DFT results

With PBEsol, we obtain for GaTi2C (R3m) a formation energy of -0.8 eV/atom.

Calculations on ordered LiAuSe0.5S0.5 (Amm2) (m/n superlattice, m = 1, n = 1) with PBEsol yield a formation energy of -0.6 eV/atom.

With PET-OMat-S (machine-learned potential), we obtain for MgCdY6Al4 (P4/mmm) (2 + 2 superlattice) a formation energy of -0.4 eV/atom.

Calculations on SnV (P6/mmm) with PBEsol yield a density of states within about 0.4 eV of the Fermi level of 0.773 states/eV per atom.

With SevenNet-l3i5 (machine-learned potential), we obtain for PdIr2CoSi4 (Pm) a volume of 14 Å³/atom.

Calculations on post-perovskite MgGeO3 (Cmcm) with G0W0+BSE yield a reflectance at 589 nm of 9.569 % and a refractive index at 589 nm of 1.896. Measurements on MgGeO3 (phase not stated) find a refractive index of 1.759 (at 589 nm, greatest principal value).

With HSE06, we obtain for Li2GeTe3 (Imm2) a density of 4.304 g/cm³, a mean distance to the nearest neighbour of 2.617 Å, a lattice constant a of 4.272 Å, a lattice constant b of 13.16 Å, a lattice constant c of 6.442 Å and a mean distance from Ge to its 4 nearest neighbours of 2.620 Å.

Calculations on AlAuNiZr (P-3m1) with r²SCAN+rVV10 yield a density of states within about 0.4 eV of the Fermi level of 0.454 states/eV per atom.

Calculations on CdCN2 (R-3m) with r2SCAN yield a median energy of the optical transitions of 7.462 eV.

With HSE06, we obtain for La2SeSF2 (P2_1/m) (m/n superlattice, m = 2, n = 2) a formation energy of -3.3 eV/atom.

Calculations on GaCrVC (P-3m1) with PBEsol yield a density of states within about 0.4 eV of the Fermi level of 0.703 states/eV per atom.

With PET-MAD-S 1.6 (machine-learned potential), we obtain for HgAsP (Pmma) (m/n superlattice, m = 1, n = 1) (remark: doubtful: it relaxed to a cell whose proportions differ from the given one's by over 8%) a volume of 25 Å³/atom.

With RPA@r²SCAN, we obtain for Fe3TiHfAs2 (R3m) (m/n superlattice, m = 1, n = 1) a formation energy of -0.5 eV/atom.

Calculations on ordered Ba0.5Sr0.5AuP (I-4m2) (m/n superlattice, m = 1, n = 1) with HSE12s yield a density of states within about 0.4 eV of the Fermi level of 0.154 states/eV per atom.

With PET-OMat-S (machine-learned potential), we obtain for Pt2IrMn (P4/mmm) (remark: not the ground state) a bulk modulus of 202 GPa.

With mBEEF, we obtain for TiHfCSi (Pm) (remark: doubtful: it includes the strain energy of another functional's geometry) a formation energy of -0.7 eV/atom.